First-principles data

W (space group No. 229), ordered Sb-for-W substitution (1 per 16 W sites), neutral W15Sb cell of symmetry Pm-3m
functional: RPBE
mean a-axis lattice parameter in terms of the host cell: 3.210 Å

gas-phase oxidative addition of Cl2 to PtCl2(CO) to form PtCl4(CO)
functional: PW6B95-D3(BJ)//ωB97X-D3(BJ)
remark: the same calculation in ωB97M-V missed its lab check on transition metals' reaction enthalpies
molar reaction enthalpy Δ_rH at T = 298 K: -43.0 kJ/mol

amorphous HfO2 with 6.7 OH groups/nm², O atom (bonded to H and Si, and to Hf of the surface; donating an H bond to O) of intact adsorbed SiMe3(OH), coverage 0.84 per nm²
functional: HSE06 ΔSCF on r2SCAN+rVV10 geometries
remark: its lab check passed, but had no case like this; one small patch, and a learned potential made the glass
O 1s binding energy (referenced to the vacuum level of the adsorbate-free surface, calibrated to one measured line): 536.87 eV
O 1s BE shift from the substrate signal: 2.52 eV

Ag substituting for one Ru atom in the first layer of the Ru(10-11) surface
functional: BEEF-vdW on rescaled rev-vdW-DF2 geometries
remark: the same calculation in rev-vdW-DF2 missed its lab check on pure metals
ΔE_sub (Ag from Ag(s), Ru to Ru(s)): 0.00 eV
energy change on moving the impurity to this site from an equivalent site 4.4 Å below the surface: -1.86 eV

reaction AlCpI* → Al(Cp)* + I* on Al/Cu-terminated η2-CuAl(001) (axes b < c < a)
functional: harmonic transition-state theory on r2SCAN+rVV10//rev-vdW-DF2
remark: the same calculation in rev-vdW-DF2 missed its lab check on barriers
log10 of the reverse rate coefficient in s⁻¹ per surface site at 300 °C, for unit coverages of the reacting species: 8.8

Al(CH3)2Cl* → Al(CH3)Cl* + CH3* step on Al-terminated Al3Ti(110) already holding 3.6 CH3CH(CH3)O* per nm², 1.4 nm² cell
functional: harmonic transition-state theory on r2SCAN+rVV10//rev-vdW-DF2
remark: the same calculation in rev-vdW-DF2 missed its lab check on clean surfaces' barriers; the layer rearranges into a higher form than its reference, and a lower one may exist; no saddle, and the path may rise further; may be too fast, as any rise to the separated fragments isn't counted
log10 of the reactive sticking probability at 300 °C, assuming no blocking by the layer: -1.1

Cl-covered buckled-dimer Si0.5Ge0.5(100)-p(2×2) (8.2 Cl per nm², starting from the bare surface), 1.23 nm² cell
functional: r2SCAN+rVV10
remark: a rebuilt layer, which a real surface needn't reach; one random arrangement of the alloy
mean Bader charge on the unmodified surface, lifted Si bonded to 2 added Cl: 0.12 e
post-modification mean Bader charge, lifted surface Si bonded to 2 added Cl: 1.59 e

amorphous gallium zinc oxide with an atomic Ga:Zn ratio of 2:1, Ga atom (bonded to 4 O; 3.22 Å from the defect) at an O vacancy (charge +2; the missing O was bonded to 2 Ga and 1 Zn; nearest metals Zn at 1.9 Å, Ga at 2.5 Å, Ga at 2.8 Å, Ga at 2.8 Å and Ga at 3.2 Å)
functional: DFT (r2SCAN)
remark: such values missed their lab check; a learned potential made the glass
⁷¹Ga quadrupolar coupling constant C_Q: 14.8 MHz
EFG asymmetry parameter η: 0.64